Calculated properties

Task: estimate the r2SCAN+rVV10 result for the band of the O-H stretch of hydrogen-bonded OH bonded to Si (the lower in wavenumber of 2 such; one mode per cell) at the reacting site after the step O-H* + SiMe3Cl → O-SiMe3* + HCl on OH-terminated amorphous SiO₂ (4.1 OH nm⁻²) (cell area 1.5 nm²) (remark: not checked against measurements; one small patch, and a learned potential made the glass; the product may have lower forms).
Answer: infrared band strength per cell for out-of-plane polarisation 0.1 km/mol

Task: estimate the GGA-PBEsol result for the band of the rock of SiH2 bonded to Si (mixed with the wag of SiH2 bonded to Si; one mode per cell) at the reacting site after the step Si2H6(g) → Si2H5* + H* (at the two atoms of one dimer (bare Si and bare Ge)) on clean, 2×1-reconstructed (001) face of silicon (cell area 2.4 nm²) (remark: not checked against measurements; the product may have lower forms; rough, from few k-points).
Answer: per-cell infrared absorption intensity summed over x and y in the surface plane 59 km/mol